We ran r²SCAN on Zr2Co15Ni2 (space group R-3m) and found that its mean Bader basin volume V$_{Bader}$ of Zr is 13.7 Å³, its mean Bader basin volume V$_{Bader}$ of Co is 11.9 Å³ and its mean Bader basin volume V$_{Bader}$ of Ni is 11.9 Å³. When tetragonal Zn$_3$Pd$_{12}$Nb (space group P4/mmm, #123) is calculated with r²SCAN, the mean Bader basin volume V$_{Bader}$ of Nb is 12.4 Å³, the mean Bader basin volume V$_{Bader}$ of Pd is 15.8 Å³ and the mean Bader basin volume V$_{Bader}$ of Zn is 11.4 Å³. When tetragonal Tm$_3$Sb (space group P4$_2$/n, #86) is calculated with r2SCAN+rVV10 (remark: 4f levels left out), the density of states at the Fermi level with spin-orbit coupling is 0.82 per eV per atom. When orthorhombic PuTlLi$_2$Cl$_8$ (space group Cmmm, #65) is calculated with r2SCAN+rVV10, the mean atomic volume is 25 Å^3/atom. We ran r2SCAN+U+rVV10 on CsZnMnCl5 (space group C2/c) and found that its nearest-neighbour Zn–Cl distance is 2.27 Å, its nearest-neighbour Mn–Cl distance is 2.42 Å and its nearest-neighbour Cs–Cl distance is 3.31 Å. When monoclinic Ba$_2$LuB$_2$O$_6$Cl (space group P2$_1$/m, #11) is calculated with r2SCAN + spin-orbit coupling, the r²SCAN bandgap including SOC is 4.77 eV. We ran r2SCAN+U on CuHgPtO4 (space group Imma) and found that its formation enthalpy is -0.7 eV atom⁻¹. When monoclinic Tl$_2$KBrF$_2$ (space group P2$_1$/m, #11) is calculated with r2SCAN+rVV10, the electron DOS mass m$_{de}$ is 1.9 m_0, the electron effective density of states (Nc) at room temperature is 6.5e+19 cm⁻³, the ΔE to next CB is 0.39 eV, the effective mass of a hole (m*$_h$) is 1.0 m_0, the hole DOS effective mass is 1.1 m_0 and the effective DOS N$_v$ (T = 300 K) is 2.9e+19 cm⁻³. When monoclinic AgNaRbCl$_3$ (space group P2$_1$/m, #11) is calculated with r2SCAN+rVV10, the effective mass of holes in the b direction is 1.3 m_0. We ran r²SCAN on orthorhombic Pd$_5$Sr$_4$P$_5$ (space group Cmcm, #63) and found that its unscreened free-electron (Drude) plasma energy is 3.17 eV, its minimum Drude plasma frequency over polarization directions is 2.24 eV, its position of the lowest plasmon resonance is 14.28 eV, its solar-weighted absorptance of an optically thick sample is 55 %, its visible light transmittance of a 10 nm film is 49 % and its spectral width of the indefinite-permittivity range is 0.00 eV. We ran r²SCAN on orthorhombic RuLa$_3$N (space group Pnma, #62) and found that its unscreened free-electron (Drude) plasma energy is 2.37 eV, its minimum Drude plasma frequency over polarization directions is 1.88 eV, its position of the lowest plasmon resonance is 11.17 eV, its solar-weighted absorptance of an optically thick sample is 49 %, its visible light transmittance of a 10 nm film is 27 % and its spectral width of the indefinite-permittivity range is 0.00 eV. When tetragonal Ni$_{12}$VGe$_3$ (space group P4/mmm, #123) is calculated with r²SCAN, the mean atomic volume is 11 Å^3/atom. We ran r²SCAN on ScMnFeC2 (space group I-4m2) and found that its ε$_2$^inter(3 eV) is 13 and its ε$_2$^inter(5 eV) is 12. We ran r²SCAN on orthorhombic Al$_5$Co$_2$Ba (space group Immm, #71) and found that its total magnetic moment per atom is 0.0 Bohr magnetons per atom. We ran r²SCAN on orthorhombic Zn$_5$CuY$_6$ (space group Immm, #71) and found that its density of states at the Fermi level is 0.82 per eV per atom. When orthorhombic RuLa$_2$C$_4$ (space group Ibam, #72) is calculated with r²SCAN, the d$_{NN}$(C–C) is 1.36 Å, the nearest-neighbour Ru–C distance is 2.05 Å and the nearest-neighbour La–C distance is 2.58 Å.